Simulation summary

NaScRuH6 (space group F-43m, cubic)
functional: SCAN+rVV10
CBM effective mass: 0.84 m₀